## niobium arsenide [I41md]
DFT (r2SCAN) results
Nb 4d partial density of states at the Fermi level per eV per Nb atom: 0.11
As 4s partial density of states at the Fermi level per eV per As atom: 0.00
As 4p partial density of states at the Fermi level per eV per As atom: 0.012

## Ba3PdAg3 [C2/m]
DFT (r2SCAN) results
Ba 5d partial density of states at the Fermi level per eV per Ba atom: 0.83
Pd 4d partial density of states at the Fermi level per eV per Pd atom: 0.13
Ag 4d partial density of states at the Fermi level per eV per Ag atom: 0.029

## Ba2YPd3Sb4 [P-4m2]
r2SCAN+rVV10 results
Ba 5d partial density of states at the Fermi level per eV per Ba atom: 0.17
Y 4d partial density of states at the Fermi level per eV per Y atom: 0.42
Pd 4d partial density of states at the Fermi level per eV per Pd atom: 0.33
Sb 5s partial density of states at the Fermi level per eV per Sb atom: 0.031
Sb 5p partial density of states at the Fermi level per eV per Sb atom: 0.37

## Sr2Co2P2N [C2/m]
DFT (r2SCAN) results
Sr 4d partial density of states at the Fermi level per eV per Sr atom: 0.098
Co 3d partial density of states at the Fermi level per eV per Co atom: 0.39
P 3p partial density of states at the Fermi level per eV per P atom: 0.20
N 2p partial density of states at the Fermi level per eV per N atom: 0.15

## NbRuPd2 [P4/mmm]
DFT (r2SCAN) results
Nb 4d partial density of states at the Fermi level per eV per Nb atom: 0.43
Ru 4d partial density of states at the Fermi level per eV per Ru atom: 1.40
Pd 4d partial density of states at the Fermi level per eV per Pd atom: 0.64

## La3Mn2N5 [Immm]
DFT (r2SCAN) results
La 5d partial density of states at the Fermi level per eV per La atom: 0.12
La 4f partial density of states at the Fermi level per eV per La atom: 0.032
Mn 3d partial density of states at the Fermi level per eV per Mn atom: 0.21
N 2p partial density of states at the Fermi level per eV per N atom: 0.15

## Y2MgRh3Ge4 [P-4m2]
DFT (r2SCAN) results
Y 4d partial density of states at the Fermi level per eV per Y atom: 0.64
Rh 4d partial density of states at the Fermi level per eV per Rh atom: 0.59
Ge 4s partial density of states at the Fermi level per eV per Ge atom: 0.027
Ge 4p partial density of states at the Fermi level per eV per Ge atom: 0.41

## ordered IrGe0.25Si0.75 [Pm]
DFT (r2SCAN) results
Ir 5d partial density of states at the Fermi level per eV per Ir atom: 0.57
Ge 4s partial density of states at the Fermi level per eV per Ge atom: 0.049
Ge 4p partial density of states at the Fermi level per eV per Ge atom: 0.26
Si 3p partial density of states at the Fermi level per eV per Si atom: 0.24

## TiPd2Zn3 [P4mm]
DFT (r2SCAN) results
Ti 3d partial density of states at the Fermi level per eV per Ti atom: 1.17
Pd 4d partial density of states at the Fermi level per eV per Pd atom: 0.19
Zn 3d partial density of states at the Fermi level per eV per Zn atom: 0.008

## La2RhPd3Ga4 [P-4m2]
DFT (r2SCAN) results
La 5d partial density of states at the Fermi level per eV per La atom: 0.90
La 4f partial density of states at the Fermi level per eV per La atom: 0.11
Rh 4d partial density of states at the Fermi level per eV per Rh atom: 0.61
Pd 4d partial density of states at the Fermi level per eV per Pd atom: 0.25
Ga 4s partial density of states at the Fermi level per eV per Ga atom: 0.051
Ga 4p partial density of states at the Fermi level per eV per Ga atom: 0.63

## Ni2RhZn3 [Cmmm]
DFT (r2SCAN) results
Ni 3d partial density of states at the Fermi level per eV per Ni atom: 0.34
Rh 4d partial density of states at the Fermi level per eV per Rh atom: 0.27
Zn 3d partial density of states at the Fermi level per eV per Zn atom: 0.010

## La2Zn4GeSi3 [P-4m2]
DFT (r2SCAN) results
La 5d partial density of states at the Fermi level per eV per La atom: 0.40
La 4f partial density of states at the Fermi level per eV per La atom: 0.13
Zn 3d partial density of states at the Fermi level per eV per Zn atom: 0.009
Ge 4s partial density of states at the Fermi level per eV per Ge atom: 0.053
Ge 4p partial density of states at the Fermi level per eV per Ge atom: 0.25
Si 3p partial density of states at the Fermi level per eV per Si atom: 0.18